{"formula": "initially bare amorphous HfO2, then modified (O replaced by 2 F: 0.8 per nm²)", "case": "recoil ejection of Hf from the surface, kick along the outward normal to the Hf atom, which has 5 Hf-O and 1 Hf-F bonds to the surface and lies 1.08 Å below the highest atom, 1.19 nm² cell at 0 K, one trajectory after a recoil of 19.77 eV, the departing fragment being the kicked atoms with any ligands that hung on them, less any that have broken away", "xc": "r2SCAN molecular dynamics", "remark": "a learned potential made the glass", "maximum restoring force on the departing fragment [eV/Å]": 9.99, "height of the departing fragment above its starting position at the greatest restoring force [angstrom]": 2.89}